{"formula": "KSmS2", "sg": "No. 166", "xc": "r2SCAN+rVV10", "shear modulus [GPa]": 30, "Young's modulus [GPa]": 75}